Computed values

Crystal & Space group & Method & Remark & Electron effective mass m* [m0] \\
\hline
cubic SnCd$_{4}$SiO$_{8}$ & F$\bar{4}$3m & HSE06 & - & 0.25 \\
tetragonal InGaCaS$_{4}$ & P4/nbm & PBEsol & - & 0.39 \\
Mg5STe4 & I-4m2 & TASK & - & 0.46 \\
triclinic Sn$_{2}$K$_{2}$TeSe$_{5}$ & P1 & r2SCAN & doubtful & 0.72 \\
orthorhombic Al$_{5}$As$_{4}$Sb & Imm2 & LDA & - & 0.36 \\
monoclinic VSrO$_{2}$ & C2/m & PBEsol & doubtful: the gap is so narrow that the bands may be inverted & 0.58 \\
rhombohedral Nb$_{3}$HfS$_{6}$ & R$\bar{3}$ & r2SCAN & - & 0.52 \\
trigonal CdPbTe$_{2}$ & P3m1 & r²SCAN+rVV10 & - & 0.34 \\
RbBrF2 & R-3m & PBEsol & - & 1.09 \\
triclinic PtNa$_{2}$I$_{4}$Br$_{2}$ & P$\bar{1}$ & HSE06+D3(BJ) & doubtful & 1.19 \\
Cd4HgS4Te & I-4m2 & AM05+U & doubtful: the gap is so narrow that the bands may be inverted & 0.06 \\
triclinic Be$_{2}$SiGeP$_{3}$Sb & P1 & r2SCAN & - & 0.29 \\